Calculated properties

- SnCo3Ge2 (No. 191): HSE06 density of states within about 0.2 eV of the Fermi level 0.242 states/eV per atom
- SrHfCoAs2 (No. 119): HSE06 density of states within about 0.2 eV of the Fermi level 0.224 states/eV per atom, spin polarisation near the Fermi level 29.90 %, largest spin moment on one atom 2.014 μB
- In5PBi2Sb2 (R3m), on the lattice of Ga5PBi2Sb2: r²SCAN+rVV10+SOC density of states within about 0.2 eV of the Fermi level 0.045 states/eV per atom
- Sc2MoB6 (P6/mmm): PBEsol density of states within about 0.2 eV of the Fermi level 0.141 states/eV per atom, shear modulus (Hill average) 233.9 GPa, Young's modulus (Hill average) 530.9 GPa, elastic constant C11 598.7 GPa, elastic constant C12 49.81 GPa, elastic constant C13 125.0 GPa
- rock-salt GaTe, (001) biaxial strain, ε = +1.5%: HSE06 density of states within about 0.2 eV of the Fermi level 0.407 states/eV per atom, mean Fermi velocity 10.75 10⁵ m/s, energy relative to the unstrained cell -0.327 meV/atom, mean in-plane stress, positive in tension 0.356 GPa
- HfZr2Al (No. 123): r2SCAN density of states within about 0.2 eV of the Fermi level 0.754 states/eV per atom, Drude plasma energy (mean over directions) 3.704 eV, Drude plasma energy (in the basal plane) 3.824 eV, Drude plasma energy (along c) 3.450 eV, resistivity times mean free path, ρλ (mean over directions) 14.49 10⁻¹⁶ Ω m², resistivity times mean free path, ρλ (in the basal plane) 13.66 10⁻¹⁶ Ω m²
- Ta3ZrC4 (No. 47): PBEsol density of states within about 0.2 eV of the Fermi level 0.323 states/eV per atom, shear modulus (Hill average) 222.1 GPa, Young's modulus (Hill average) 540.0 GPa, Poisson's ratio (Hill average) 0.215, longitudinal speed of sound in a polycrystal 6.998 km/s, transverse speed of sound in a polycrystal 4.214 km/s
- MoRuIrO6 (P3m1): LDA density of states within about 0.2 eV of the Fermi level 0.323 states/eV per atom, spin polarisation near the Fermi level -15.79 %, largest spin moment on one atom 1.488 μB